formula & system & functional & remark & quadrupole coupling C_Q of ²H [MHz] & field-gradient asymmetry η \\
\hline
amorphous indium gallium zinc oxide with an atomic ratio of In:Ga:Zn = 1:3:6 & H atom (of a hydroxyl; nearest O at 0.997 and 1.56 Å; its O has Zn at 1.90 Å (which has 4 O), Zn at 2.21 Å (5 O), In at 2.30 Å (6 O)) at interstitial H (charge -1; as a hydroxyl; nearest metals Zn at 2.3 Å, Zn at 2.4 Å, Ga at 2.6 Å, Zn at 2.6 Å and In at 3.0 Å) & LAK on r²SCAN geometries & such values missed their lab check, which had only other elements; a learned potential made the glass; metals trap two of the electrons, and in HSE06 such forms are almost never as stable as charge +1; includes a lasting rearrangement of the glass & 0.188 & 0.07 \\